Hf2STe3 (space group C2/m), (100) plane strained biaxially by +3% | r2SCAN+D3(BJ) | computed energy band gap: 0.22 eV